formula & system & method & smallest interatomic distance between non-bonded adsorbate C and surface Cu atoms [Å] & largest change in Co-C bond length on adsorption [Å] & largest change in carbon-carbon bond length on adsorption [Å] \\
\hline
CoCp2 adsorbed on bare Cu(111) & adsorbed without dissociation, 1.14/nm² & r2SCAN+rVV10 & 2.83 & -0.056 & 0.019 \\